Computed values

According to r²SCAN, Ge2 Mn3 Te6 (P-31c, trigonal) has a cell volume per atom of 28.8 Å^3/atom. According to r2SCAN+U, Co1 F6 Fe2 (P4_2/mnm, tetragonal) has a ΔEf of -2.48 eV/atom. At the PBE level, Ni5 Sn4 Zr4 (P-43m, cubic) shows a total magnetic moment per atom of 0.00 μB/atom. At the HSE06 level, Ba2 Co1 O4 (P2_1/c, monoclinic) shows an Eg (HSE06) of 3.08 eV. At the r²SCAN level, Cu1 Mo1 S2 (Pc, monoclinic) shows a ΔEf of -0.52 eV/atom. According to r2SCAN+rVV10, CsPbBr3 (cesium lead bromide) (P4/mbm, tetragonal) has a Pb s character of the valence band edge of 27 %. According to r²SCAN, Ac1 Cd1 In1 O4 (P2_1/c, monoclinic) has a ρ of 8.36 g/cm3, an E_hull (compound itself excluded from the hull) of 72 meV/atom and a cohesive energy Ec of 4.90 eV/atom. According to r2SCAN+rVV10, (H3O)2Sr(SO4)2 (R-3) has a ΔEf of -1.59 eV/atom. According to r²SCAN, N2 Rb1 Re1 (Cmce, orthorhombic) has a total magnetic moment per atom of 0.00 μB/atom. At the PBE level, Fe2 Hf2 Sb1 Te1 (P-4m2, tetragonal) shows a total magnetic moment per atom of 0.16 μB/atom. At the r²SCAN level, Au1 C4 Cu1 Rb2 (P-3m1, trigonal) shows a ΔEf of 0.23 eV/atom. According to PBE, ordered Sr0.25Ca0.75 (Fm-3m, cubic) has a total magnetic moment per atom of 0.00 μB/atom. At the r2SCAN+rVV10 level, Ag1 Br6 Cs2 Na1 (I4/m, tetragonal) shows a cell volume per atom of 33.3 Å^3/atom. At the PBEsol, harmonic level, Cs3BiCl6 (P42/m) shows a lowest zone-centre optic phonon wavenumber calculated with PBEsol (negative when imaginary) of 9 cm-1, a PBEsol wavenumber of the highest mode at q = 0 with no LO-TO correction of 248 cm-1, a lowest phonon frequency at cell-doubling q-points (PBEsol, negative if imaginary) of -4 cm-1 and a highest phonon frequency calculated with PBEsol of 248 cm-1. According to HSEsol, As2 Be1 Cs2 (C2/c, monoclinic) has a calculated Eg^dir of 1.38 eV and a ρ of 4.55 g/cm3. According to PBEsol, ZnTiN2 (zinc titanium nitride) (P3m1, trigonal) (compare: structure) has a volume V from the PBE functional revised for solids (PBEsol) of 10.42 Å^3/atom and an E_form at the PBEsol level of -0.923 eV/atom. According to r2SCAN+rVV10, LiBi2O3(IO3) (R3) has a ρ of 6.69 g/cm3, an E_hull (compound itself excluded from the hull) of 140 meV/atom and a cohesive energy Ec of 3.61 eV/atom. At the r²SCAN level, Ga4 Sc1 (Imma, orthorhombic) shows a ρ of 6.27 g/cm3, an E_hull (compound itself excluded from the hull) of 69 meV/atom, a cohesive energy Ec of 3.42 eV/atom and a total DOS at the Fermi energy of 0.29 per eV per atom. At the HSE06 level, In2AlClF4 (P4/mmm) shows a calculated VBM–CBM gap of 2.78 eV. At the r2SCAN+rVV10 level, Br3 I3 K1 Nb1 (R3m, rhombohedral) shows a total magnetic moment per atom of 0.00 μB/atom. At the r²SCAN level, Gd3AuN (Pm-3m) shows a total magnetic moment per atom of 4.57 μB/atom. At the HSE06 level, delafossite YCuO2 (R-3m) shows a calculated VBM–CBM gap of 3.91 eV. Experimentally, YCuO2 (phase not stated) has an optical gap of 3.5 eV. According to r2SCAN+U, MnUO4 (manganese uranate) (Imma, orthorhombic) has a ρ of 7.59 g/cm3 and an E_hull (compound itself excluded from the hull) of -19 meV/atom. Experimentally, it has a density of 7.54 g/cm³ (X-ray density). According to HSE06, Cl8 Hg2 Pd1 Tl2 (C2/m, monoclinic) has a calculated VBM–CBM gap of 2.92 eV.